Calculated properties

ordered LuTa0.5Nb0.5O4 (P2, monoclinic) ((010) in-plane biaxial strain of +1.2%) was studied in PBE (remark: doubtful), where its total energy per atom referenced to zero strain equals 3.303 meV per atom.
SnSi2Ge3 (Cc, monoclinic) ((001) in-plane biaxial strain of +0.75%) was studied in PET-MAD-S 1.6 (machine-learned potential), where its total energy per atom referenced to zero strain equals 1.299 meV per atom and its average in-plane stress (tensile positive) equals 1.129 GPa.
FeCoNi2 (R-3m, rhombohedral) ((0001) in-plane biaxial strain of -1%) was studied in EAM (force field), where its total energy per atom referenced to zero strain equals 2.556 meV per atom and its average in-plane stress (tensile positive) equals -3.781 GPa.
Within PET-OMAD-S (machine-learned potential), δ-molybdenum mononitride (P63mc, hexagonal) (ε_[0001] = -3%, uniaxial) is found to have a total energy per atom referenced to zero strain of 14.00 meV per atom and a stress along the uniaxial loading direction (positive for tension) of -15.41 GPa.
Within PBE, orthorhombic calcium hafnium oxide (ε_biax = +1.5% in the (100) plane, all other strains zero) (remark: doubtful: it includes the strain energy of another functional's geometry) is found to have a total energy per atom referenced to zero strain of -14.81 meV per atom.
Within PET-OMat-S (machine-learned potential), YPtSb (F-43m) (-1% biaxial strain in the (001) plane) is found to have a total energy per atom referenced to zero strain of 2.607 meV per atom and an average in-plane stress (tensile positive) of -1.761 GPa.
ordered Cd0.5Zn0.5O (P3m1, trigonal) ((0001) in-plane biaxial strain of -0.5%) was studied in r2SCAN, where its total energy per atom referenced to zero strain equals 0.357 meV per atom and its average in-plane stress (tensile positive) equals -0.710 GPa.
Within PET-OMAD-S (machine-learned potential), a sheet of ScSbSeTe2 (-1.2% biaxial strain in its plane) is found to have a total energy per atom referenced to zero strain of 1.779 meV per atom and an average in-plane stress σ_2D (+ tensile, − compressive) of -0.847 N/m.
manganese(IV) oxide (P42nm, tetragonal) ((001) in-plane biaxial strain of -2%) was studied in PET-OMat-S+D3(BJ) (machine-learned potential), where its total energy per atom referenced to zero strain equals 8.879 meV per atom and its average in-plane stress (tensile positive) equals -7.625 GPa.
magnesium germanium nitride (R3m, rhombohedral) ((0001) in-plane biaxial strain of -0.75%) was studied in MACE-MPA-0 (machine-learned potential), where its total energy per atom referenced to zero strain equals 1.319 meV per atom and its average in-plane stress (tensile positive) equals -2.276 GPa.
Within SevenNet-l3i5 (machine-learned potential), L12-ordered AgAu3 (ε_biax = +1.5% in the (001) plane, all other strains zero) is found to have a total energy per atom referenced to zero strain of 6.146 meV per atom and an average in-plane stress (tensile positive) of 3.483 GPa.
Within non-SCC DFTB (tight binding), silicon(IV) oxide (Fddd, orthorhombic) (ε_[100] = +0.5%, uniaxial) is found to have a total energy per atom referenced to zero strain of 0.124 meV per atom and a stress along the uniaxial loading direction (positive for tension) of 0.611 GPa.
Within CHGNet 0.3.0 (machine-learned potential), BaAlGeH (P3m1) (-1.5% uniaxial strain along [0001]) is found to have a total energy per atom referenced to zero strain of 0.478 meV per atom and a stress along the uniaxial loading direction (positive for tension) of -0.452 GPa.
Within PBE, Y2CdZrO6 (P21/c, monoclinic) (ε_[100] = -3%, uniaxial) is found to have a total energy per atom referenced to zero strain of 1.609 meV per atom and a stress along the uniaxial loading direction (positive for tension) of -1.018 GPa.
Within PBEsol, ReMoO6 (P4212) (-3% biaxial strain in the (100) plane) (remark: doubtful) is found to have a total energy per atom referenced to zero strain of 26.70 meV per atom.
Within MEAM (force field), L10 NiFe ((110) in-plane biaxial strain of +2%) is found to have a total energy per atom referenced to zero strain of 5.672 meV per atom and an average in-plane stress (tensile positive) of 3.881 GPa.